- MgZnO2 in P3m1, +3% uniaxial strain along [11-20], other dimensions held: PET-OMAD-S (machine-learned potential) E_strained − E_unstrained 6.236 meV per atom, σ (uniaxial, tension positive) 5.559 GPa
- Ti2Fe3Al in P4/mmm, +3% uniaxial strain along [001]: EAM (force field) E_strained − E_unstrained 1.188 meV per atom, σ (uniaxial, tension positive) 0.805 GPa
- Sn₂GePb in No. 122, +1.5% uniaxial deformation along [001]: SevenNet-0 (machine-learned potential) E_strained − E_unstrained 0.451 meV per atom, σ (uniaxial, tension positive) 0.271 GPa
- ordered Mg₀.₂₅Cd₀.₅Zn₀.₂₅Te in No. 160, biaxially strained by -2.25% in the (0001) plane: PET-OMAD-S (machine-learned potential) E_strained − E_unstrained 7.578 meV per atom, ⟨σ_∥⟩ (tension positive) -1.683 GPa
- ordered Cd₀.₂₅Hg₀.₇₅Te in No. 31, biaxially strained by -2.25% in the (001) plane: Stillinger-Weber (force field) E_strained − E_unstrained 7.851 meV per atom, ⟨σ_∥⟩ (tension positive) -1.688 GPa
- Mn₅Si₃ in No. 193, biaxially strained by +1% in the (0001) plane: DFT-r2SCAN E_strained − E_unstrained 3.366 meV per atom, ⟨σ_∥⟩ (tension positive) 5.294 GPa
- Si2H7NS in Cc, +0.75% biaxial strain in the (001) plane: r²SCAN+rVV10 E_strained − E_unstrained 0.134 meV per atom, ⟨σ_∥⟩ (tension positive) 0.199 GPa
- ordered Hf₀.₅Zr₀.₅Pt₆In in No. 139, biaxially strained by +1.5% in the (110) plane: PET-MAD-S 1.6 (machine-learned potential) E_strained − E_unstrained 5.237 meV per atom, ⟨σ_∥⟩ (tension positive) 3.454 GPa